Simulation summary

(101)-oriented Ti4WGe3 surface [I4/mcm], 6.8 Å slab; r2SCAN meta-GGA; surface energy: 2.01 J/m²
TiHfCN [P4/mmm], (110) surface, 4.4 Å film; GGA-PBEsol; surface energy: 1.86 J/m²
(001)-oriented HfNb2Ge surface [Cmcm], 4.1 Å slab; PET-OMat-S (machine-learned potential); surface energy: 2.03 J/m²
(001)-oriented LaAgZn2 surface [Pnma], 15.3 Å slab; r2SCAN+SOC (remark: doubtful: it includes the strain energy of another functional's geometry); surface energy: 0.91 J/m²
(11-20)-oriented RbScGeBr6 surface [P312], 3.5 Å slab; GGA-PBEsol; surface energy: 0.15 J/m²
(110)-oriented Ca3Ga4Si2 surface [C2/m], 7.8 Å slab; HISS (remark: doubtful: it includes the strain energy of another functional's geometry); surface energy: 1.15 J/m²
(10-10)-oriented CaHgSn surface [P63mc], 16.6 Å slab; PET-OMat-S (machine-learned potential); surface energy: 0.76 J/m²
(11-20)-oriented Mg2Cd3S3Te2 surface [R3m], 4.3 Å slab; r2SCAN meta-GGA; surface energy: 0.30 J/m²
(100)-oriented Nb2Pd surface [I4/mcm], 12.6 Å slab; BEEF-vdW (remark: doubtful: it includes the strain energy of another functional's geometry); surface energy: 1.86 J/m²
(010)-oriented VMo2 surface [P21/m], 10.9 Å slab; rMS-RPBEl (remark: doubtful: it includes the strain energy of another functional's geometry); surface energy: 2.98 J/m²
Sc4GeO8 [C2/m], (100) surface, 10.1 Å film; r2SCAN meta-GGA; surface energy: 1.30 J/m²
ZnSb2 [P43212], (100) surface, 8.9 Å film; r2SCAN+D3(BJ) (remark: doubtful: it includes the strain energy of another functional's geometry); surface energy: 0.61 J/m²
TaNi5 [Cmmm], (100) surface, 9.0 Å film; EAM (force field); surface energy: 2.01 J/m²
(100)-oriented Cu2Zn3 surface [Fdd2], 4.3 Å slab; HSEsol (remark: doubtful: it includes the strain energy of another functional's geometry); surface energy: 1.12 J/m²
ScAuIn [P-62m], (10-10) surface, 4.4 Å film; GGA-PBEsol; surface energy: 1.32 J/m²
Ru3Ga2Al [Cmmm], (100) surface, 8.4 Å film; OFR2 (remark: doubtful: it includes the strain energy of another functional's geometry); surface energy: 2.09 J/m²